First-principles data

Within r2SCAN, the (101) surface of Mg5Ni (space group P4/mmm) (9.0 Å film) is found to have a calculated band gap of 0.0 eV. Within r2SCAN+SOC, Te_i^{×} in rhombohedral Cd5Se6Te2Zn3 (space group R3m, no. 160) (48-atom host supercell, chemical potentials taken from the elemental phases) (remark: doubtful: it includes the strain energy of another functional's geometry) is found to have a ΔEf of 1.6 eV.